When Pb₂Si₁₅O₃₂ (No. 1) is calculated with r²SCAN, the magnetization M is 0.00 Bohr magnetons per atom.

We ran r2SCAN+rVV10 on Zr₆Sc₄KC₉F₂ (No. 166) and found that its ρ is 5.17 g/cc, its energy relative to competing phases is 49 meV/atom, its E_coh is 6.95 eV/atom and its D(EF) is 0.18 per eV per atom.